| crystal | symmetry | method | ρ [g/cm³] | E<sub>hull</sub> (compound itself excluded from the hull) [meV per atom] | energy of cohesion [eV/atom] | N(E<sub>F</sub>) [per eV per atom] |
|---|---|---|---|---|---|---|
| Ge<sub>2</sub>LaMgNi<sub>2</sub> | P-3m1 | r2SCAN | 6.68 | 15 | 4.40 | 0.63 |
| La<sub>18</sub>Mn<sub>8</sub>Sb<sub>36</sub>Zn | C2 | r2SCAN | 6.60 | 28 | 3.93 | 0.25 |